Calculated properties

formula & space group & system & functional & remark & result \\
\hline
aqueous conversion of [Bi(C2H3N3)2(H2O)6]³⁺ (square antiprismatic, singlet, ligand bound by 2 ring N, protonated at ring N ×2) to [Bi(C2H3N3)2(H2O)7]³⁺ (capped square antiprismatic, singlet, ligand bound by 2 ring N, protonated at ring N ×2) & - & balanced by liquid water; ligand, in any protonation state: 1,2,4-triazole & LC-ωPBE-D3(BJ)/SMD//B3LYP-D4 with no outer waters & not checked against measurements & standard Gibbs free energy change at 25 °C 12.6 kJ/mol \\
amorphous gallium zinc oxide with an atomic Ga:Zn ratio of 2:1 & - & O atom (bonded to 2 Ga and 1 Zn; 2.77 Å from the defect) (the higher in coupling of 2 such) at interstitial H (charge -1; as H on metal; nearest metals Ga at 1.6 Å, Ga at 2.7 Å, Zn at 3.0 Å, Zn at 3.0 Å and Ga at 3.1 Å) & LAK on r2SCAN geometries & such values missed their lab check; a learned potential made the glass; usually not the lowest form at this charge & oxygen-17 quadrupolar coupling C_Q 5.26 MHz \\
oxygen vacancy (V_O) close to the interface between amorphous Y$_{2}$O$_{3}$ and amorphous SiO$_{2}$ & - & 5.6 Å into the amorphous SiO2 from interface 1, at a site bonded to 2 Si & HSE06 hybrid DFT & one site in one model; includes a wider rearrangement of the stack; an unsure charge correction; this method missed its lab check & effective Hubbard correlation energy U of the defect at charge +1 -2.04 eV \\
amorphous indium zinc oxide with an atomic In:Zn ratio of 2:1 & - & In atom (bonded to 5 O; 2.69 Å from the defect) at interstitial H (charge -1; as a hydroxyl; nearest metals In at 2.4 Å, In at 2.7 Å, In at 2.7 Å, In at 3.3 Å and In at 3.4 Å) & LAK on r2SCAN geometries & such values missed their lab check, which had only other elements; a learned potential made the glass; it may ionize in a larger cell; metals trap two of the electrons, and in HSE06 such forms are almost never as stable as charge +1 & indium-115 quadrupolar coupling C_Q 174 MHz \\
zinc blende Al0.75Sc0.25N with Mg on 2.08% of the cation sites and Zr on 2.08% of the cation sites & - & stress-free, one quasi-random Al34Sc12ZrMgN48 cell & HSE06 on r2SCAN+rVV10 geometries & this method missed its lab check & calculated E$_{g}$ (counting any defect levels) 3.75 eV \\
amorphous gallium zinc oxide with an atomic Ga:Zn ratio of 1:1 & - & Ga atom (bonded to 4 O; 3.75 Å from the defect) at an O vacancy with one H 2.2 Å away (charge -1; as H on metal; the missing O was bonded to 1 Ga and 3 Zn; the metals nearest to the vacant site are Ga at 1.5 Å, Zn at 1.7 Å, Zn at 1.8 Å, Zn at 2.0 Å and Ga at 3.3 Å) & r2SCAN meta-GGA & not checked against measurements; a learned potential made the glass; metals trap two of the electrons; without the cell's charged background, about 0.2 eV higher per unit of positive charge; with the core hole its sign may differ & initial-state Ga 1s core-level shift (CLS) from the mean Ga binding energy in the defect-free film 0.12 eV; initial-state ΔBE(Ga 1s) vs. the same atom without the defect -0.12 eV \\
4H-carborundum & - & O$_\text{i}$–V$_\text{Si}$ pair, on the quasi-cubic site of Si, net spin 1 μB at charge -1 and 0 μB at charge -2, in a metastable form at charge -1 & HISS & the same atoms are lower as another defect; such values missed their lab check & vertical emission energy for recombination of a conduction band electron with the defect in charge state -1 0.20 eV; E$_{opt}$ (vertical), electron photoionization to the conduction band from charge -2 1.19 eV; vertical emission energy for radiative hole capture at charge state -2 2.49 eV; vertical absorption energy for exciting a valence band electron to the defect at charge -1 3.48 eV \\
the reaction Ta(NH3)Cp(CO)3* → TaCp(CO)3* + NH3* on N-terminated ε-TaN(10-11) & - & - & harmonic transition-state theory on r2SCAN+rVV10//rev-vdW-DF2 & the same calculation in rev-vdW-DF2 missed its lab check on barriers & log10(k$_{f}$/s⁻¹) at 200 °C 10.6; log10(k$_{f}$/s⁻¹) at 300 °C 11.4; log10(k$_{f}$/s⁻¹) at 400 °C 12.0; log₁₀(k_−1/s⁻¹), reverse step, per site with θ = 1 for each reacting adsorbate, T = 300 °C -4.1 \\
amorphous indium gallium oxide with an atomic In:Ga ratio of 2:1 & - & Ga atom (bonded to 6 O; 3.11 Å from the defect) at interstitial H (charge -1; as H on metal; nearest metals Ga at 1.8 Å, In at 1.9 Å, Ga at 2.5 Å, Ga at 2.9 Å and Ga at 3.1 Å) & r2SCAN meta-GGA & such values missed their lab check; a learned potential made the glass; usually not the lowest form at this charge & quadrupole interaction constant C_Q of the ⁷¹Ga nucleus -20.5 MHz; η$_{Q}$ 0.35 \\
amorphous In-Ga-Zn oxide (In:Ga:Zn = 1:3:2) & - & O atom (bonded to 1 Ga and 3 Zn at 1.81 to 2.17 Å), defect-free, quenched sample 8 & LAK on r2SCAN geometries & such values missed their lab check; a learned potential made the glass & oxygen-17 quadrupolar coupling C_Q 3.50 MHz \\
β-gallium sesquioxide & - & Zn$_\text{Ga}$–Fe$_\text{Ga}$ pair, charge -1, spin 5/2, on the Ga site with 4 O at a mean 1.84 Å and the Ga site with 6 O at a mean 2.00 Å, about C1 symmetry, nucleus: Ga with 6 O at 1.89 to 2.09 Å, 3.02 Å from the atom with the most spin & PBEsol on HSE06 geometries & the isotropic part lacks core polarization & isotropic hf interaction constant a of ⁶⁹Ga 13.8 MHz; axial hyperfine coupling constant b of ⁶⁹Ga (with A∥ = a + 2b) 0.99 MHz \\
fluorinated monoclinic HfO2(-111), with 18.3 F per nm², after adding 6.1 HF per nm² & - & one impact of a neutral 50 eV Ar atom, incident along the normal, aimed at a point 0.1 Å from the highest Hf atom, on a line that passes 1.11 Å from F 1.6 Å above the top and 1.72 Å from F 1.2 Å above the top, slab at 0 K & PBEsol on r2SCAN geometries & not checked against measurements; a longer run might end differently; one trajectory, not a mean & residual energy change ΔE (relaxed slab and departed species at rest minus unperturbed slab and free projectile) 3.49 eV \\
GeO$_{2}$ (amorphous) & - & one HF molecule, at one cell's bottleneck, centred 1.33 Å from the nearest atom of the undisturbed glass, closest contact H to O 1.31 Å & r2SCAN+rVV10 & not checked against measurements; a learned potential made the glass; the gas reacts beyond the saddle; one of the path's saddles is unconfirmed, so the barrier may be too low & permeation barrier (highest point on the lowest-barrier path through the glass, relative to the free gas) 0.13 eV; migration barrier from the lowest-energy site to the highest saddle point on the most favorable path through the glass 0.79 eV; change in the permeation barrier due to zero-point motion 0.05 eV \\
cadmium(II) telluride (CdTe) & - & Pb$_\text{Cd}$, in the growth that favours it most, with chemical potentials relative to the elements of -0.97 eV for Pb and -1.03 eV for Cd & r2SCAN+rVV10 with HSE06 band edges & not checked against measurements & defect formation energy of the +2 charge state for E$_{F}$ at the valence band edge 0.40 eV; defect formation energy of the +1 charge state for E$_{F}$ at the valence band edge 0.42 eV; defect formation energy of the 0 charge state for E$_{F}$ at the valence band edge 0.96 eV; defect formation energy with E$_{F}$ halfway between the VBM and CBM 0.96 eV \\
bare (111)-oriented palladium surface & - & surface Pd atom (bonded to 9 Pd, and to C of the adsorbate; 0.2 Å above the adsorbate-free surface's top heavy atom) beside intact adsorbed pyridine, coverage 0.95 per nm² & r2SCAN+rVV10 & - & minimum Pd–Pd bond length 2.76 Å; upper end of the Pd–Pd bond-length range 2.86 Å; Pd–C bond length to the adsorbate 2.19 Å \\
NbAl3 & I4/mmm & P migration by the interstitial mechanism, at the highest saddle for diffusion in three dimensions, P next to 4 Al and 2 Nb, host Al displaced off the lattice sites & r2SCAN meta-GGA & - & minimum P-Al distance 2.12 Å; minimum P-Nb distance 2.52 Å; distance from P to the nearest ideal Al lattice site (vacant) 1.13 Å; jump length of P 1.83 Å \\
bare (100)-oriented copper surface & - & Si atom (in H8NSi3; bonded to 2 H and N, and to 4 Cu of the surface) of reacted trisilylamine (split into H8NSi3 (on Cu) and H (on Cu)), coverage 0.99 per nm² & RPBE ΔSCF on r2SCAN+rVV10 geometries & its lab check passed, but had no case like this; other products may be lower & Si 2p3/2 BE (vs. E$_{F}$, one-point calibration to experiment) 100.41 eV \\
AlN$_{2}$Ti & I4$_{1}$/amd, No. 141 & B$_\text{i}$, most stable site, B next to 3 N and 1 Al, B taken from B2H6 with release of H2 & r2SCAN+rVV10 on rescaled r2SCAN geometries & not checked against measurements & dissolution energy neglecting zero-point vibrations 5.90 eV; solution energy E$_{sol}$ with r²SCAN ZPE 5.61 eV \\
Si-Si bond cleavage in Si(SiH$_{3}$)(OH)$_{2}$-SiH$_{3}$ (a cluster model of silicon) by OH⁻ in aqueous solution & - & 4 further explicit waters, etchant at 1 mol/L, associative path & DLPNO-CCSD(T)/CBS//B3LYP-D4 plus ωB97M-V/SMD solvation & this method missed its lab check & free energy of the pre-reaction complex with respect to the isolated reactants at 25 °C -21.8 kJ/mol; Gibbs free energy change at 25 °C from the separated reactants to transition state 1 (Si-O bond-forming step) 38.9 kJ/mol; G(first intermediate, adduct) − G(separated reactants) at 25 °C 12.7 kJ/mol; ΔG of the second intermediate vs. separated reactants (bond broken, new group bound to the center, 25 °C) -12.9 kJ/mol; free energy of the H-transfer transition state TS3 relative to the isolated reactants at 25 °C -5.1 kJ/mol; free energy of the product complex with respect to the isolated reactants at 25 °C -121.7 kJ/mol \\
a-InGaZnO (In:Ga:Zn = 10:1:1) & - & In atom (bonded to 6 O; 3.64 Å from the defect) at interstitial H (charge -1; as a hydroxyl; nearest metals In at 2.5 Å, In at 2.7 Å, In at 2.8 Å, Ga at 2.8 Å and Ga at 2.9 Å) & HSE06 on r2SCAN geometries & such values missed their lab check, which had only other elements; a learned potential made the glass; it may ionize in a larger cell; metals trap two of the electrons, and in HSE06 such forms are almost never as stable as charge +1 & indium-115 quadrupolar coupling C_Q -104 MHz \\
amorphous gallium zinc oxide with an atomic Ga:Zn ratio of 1:5 & - & Ga atom (bonded to 4 O at 1.83 to 1.87 Å), defect-free, quenched sample 4 & r2SCAN with semicore states & such values missed their lab check; a learned potential made the glass & quadrupole interaction constant C_Q of the ⁷¹Ga nucleus -16.1 MHz \\
pristine β-Si$_{3}$N$_{4}$(10$\bar{1}$0) & - & O atom (in C5H7O2; bonded to C, and to Si of the surface; one of 2 alike) of reacted acetylacetone (enol) (split into C5H7O2 (on Si) and H (on N)), coverage 0.76 per nm² & r2SCAN ΔSCF on r2SCAN+rVV10 geometries & not checked against measurements; other products may be lower; less sure, as electrons probably drifted into a level that the hole pulls down & O 1s core-electron binding energy (CEBE) shift referenced to O attached to C in an isolated Hacac molecule 1.87 eV; O 1s CLS, final-state (screening) term, relative to O bonded to C in gaseous Hacac -1.14 eV \\
short-circuited Pt(111)/Hf$_{0.5}$Zr$_{0.5}$O$_{2}$(111)/Pt(111) capacitor with the film in the ferroelectric Pca2_1 phase & - & 6 cation planes thick, ordered alloy, fcc Pt strained to fit the film, abrupt single-domain model, polarization counted from cubic fluorite, with 1 O added for each outermost cation at its top interface & LDA on r2SCAN+rVV10 geometries & not checked against measurements; an electrode reconstructed; an energy is sensitive to the k-mesh & energy per unit area for upward polarization relative to downward -0.31 J m⁻² \\
short-circuited CoSi$_{2}$/o-Hf$_{0.5}$Zr$_{0.5}$O$_{2}$/CoSi$_{2}$ heterostructure (polar Pca2_1 phase, Si-terminated electrodes, all layers (001)-oriented) & - & 8 cation planes thick, ordered alloy, fluorite-type CoSi2 strained to fit the film, abrupt single-domain model, polarization counted from cubic fluorite, with 1/2 O removed for each outermost cation at its top interface, polarized toward the top interface & r2SCAN+rVV10 & not checked against measurements; the electrode is strained by up to 5.1% & electron barrier shift ΔΦ$_{e}$ at the upper interface (nonstoichiometric minus stoichiometric) -0.21 eV \\
hydroxylated α-Al2O3(0001), with 15.3 bridging OH per nm² & - & ordered monolayer of the aminosilane C16H34F3NSi (O-H* + R-SiMe2(NMe2) → O-SiMe2R* + HNMe2, R = 12,12,12-trifluorododecyl), 3.41 molecules per nm², 2 per cell & r2SCAN+rVV10 on rev-vdW-DF2 geometries & not checked against measurements & per-molecule reaction energy ΔE$_{r}$ (from the uncoated surface and gaseous reactant, ΔE$_{r}$ < 0 favorable) -0.31 eV \\
hydroxylated monoclinic ZrO$_{2}$($\bar{1}$11) surface (4.5 bridging OH/nm²) & - & surface Zr atom (bonded to 6 O; 1.8 Å below the adsorbate-free surface's top heavy atom) beside intact adsorbed Ti(NMe2)4, coverage 0.75 per nm² & PBEsol ΔSCF on r2SCAN+rVV10 geometries & its lab check passed, but had no case like this; its calibration, in a metal, may not carry over; a bond of the surface opens; less sure for a transition metal in a compound & binding energy E$_{b}$ of the zirconium 3d5/2 level with respect to the vacuum level of the surface without adsorbates (calibrated to one measured line) 185.91 eV \\
Al$_{3}$Cu$_{2}$ & P$\bar{3}$m1, No. 164 & suspended (11$\bar{2}$0)-oriented film, 0.82 nm in thickness,, 4 atomic layers & r2SCAN meta-GGA & not checked against measurements & energy per atom relative to the bulk crystal at 0 K 0.242 eV/atom; excess energy per unit nominal surface area at 0 K 1.10 J m⁻² \\
h-boron nitride & - & C$_\text{B}$–Al$_\text{B}$ pair, at the measured lattice, charge 0, spin 1/2, about C1 symmetry, nucleus: B with 3 N at 1.41 to 1.49 Å, 2.58 Å from the atom with the most spin & r2SCAN on HSE06 geometries & - & e²qQ/h for ¹¹B 3.40 MHz; integrated spin magnetization in the atom's Voronoi volume 0.043 electrons \\
hexagonal lanthanum sesquioxide & - & Ni$_\text{La}$, net spin 1 μB at charge -2 and 0 μB at charge -3 & HSE06 hybrid DFT & it has rearranged away from the named sites; a lower electronic state was found; the carrier changes its orbital on the way; the host also self-traps holes; from an extrapolated curve; such barriers missed their lab check, and real ones can be far lower & ΔE$_{b}$ for hole capture, q = -3 (classical, from potential energy curves along the configuration coordinate) 2.19 eV \\
dissociation of Al(CH$_{3}$)$_{3}$* into Al(CH$_{3}$)$_{2}$* and CH$_{3}$* on the Ru(10$\bar{1}$5) surface precovered with CH$_{3}$ at 7.4 nm⁻² & - & 1.35 nm² cell & RPBE//rev-vdW-DF2 & the layer rearranges into a higher form than its reference, and a lower one may exist; any barrier to entering the layer is left out & apparent activation energy relative to the gas-phase reactant 1.37 eV \\
amorphous indium zinc oxide with an atomic In:Zn ratio of 1:2 & - & O atom (neighbours Zn at 1.99 Å (which has 4 O), In at 2.09 Å (6 O), In at 2.11 Å (5 O), In at 2.43 Å (6 O)), defect-free, quenched sample 7 & HSE06 ΔSCF on r2SCAN geometries & not checked against measurements; a learned potential made the glass & O 1s binding energy relative to the average for oxygen in the defect-free film -0.17 eV \\
reaction of Ir(hfac)(CO)$_{2}$ with Al(CH$_{3}$)$_{3}$ in the gas phase to give Ir(CH$_{3}$)(CO)$_{2}$ and Al(hfac)(CH$_{3}$)$_{2}$ & - & hfac: hexafluoroacetylacetonate & transition-state theory with Eckart tunneling on ωB97M-V//ωB97X-D3(BJ) & not checked against measurements; overstated, as the saddle lies below the reactants; the pair may be trapped as a complex & log10 k$_{HPL}$ at 100 °C (k in cm³/molecule/s) -17.0; log10 k$_{HPL}$ at 200 °C (k in cm³/molecule/s) -16.8; log10 k$_{HPL}$ at 300 °C (k in cm³/molecule/s) -16.5; log10 k$_{HPL}$ at 400 °C (k in cm³/molecule/s) -16.3 \\